compound; space group; case; theory; lattice thermal conductivity [W m-1 K-1]; lattice thermal conductivity κ_pure of isotopically pure material [W m-1 K-1]; lattice thermal conductivity including grain-boundary scattering (100 nm grains) [W m-1 K-1]; lattice component of thermal diffusivity [mm²/s]; constant-volume volumetric heat capacity ρc_v [MJ/(m³ K)]; mode-heat-capacity-weighted average anharmonic linewidth as a percentage of frequency
Li3FeN2; Ibam; for T = 300 K; DFT (r2SCAN); 13; 13; 9.7; 3.9; 3.26; 3.1